## NdRuSi₂ (P2₁/m)
r2SCAN results
optical dielectric constant (real part, 633 nm): 6.4
absorptive part ε2 of the complex permittivity for 633 nm light: 14

## AgFeMo2O8 (C2/c)
r2SCAN+U results
net spin moment: 0.00 μB/atom

## Co₄Al₃Ge (Pmmm)
r2SCAN results
net spin moment: 0.00 μB/atom

## SrPtAgAl₅ (Imm2)
r2SCAN results
stiffness coefficient c44: 47.8 GPa
stiffness coefficient c55: 50.1 GPa
stiffness coefficient c66: 57.7 GPa